Calculated properties

Task: estimate the HSE result for a Si dangling bond (backed by three N) after Br addition, near the interface of Si$_3$N$_4$ on the polar faces of GaN (1.0 Å deep in a-Si$_3$N$_4$ on N-face GaN (000-1), interface 2) (remark: one site in one model; the glass itself may hold the carrier; a lower structure may be missing; the passivant doesn't stay bonded at the defect; the defect moves or rebonds away from this site; a nearby site is lower; a lower state of another sort isn't counted; its rebonding leaves an atom further out short of a bond; this method missed its lab check).
Answer: (+2/+1) charge transition level above the VBM of GaN 0.95 eV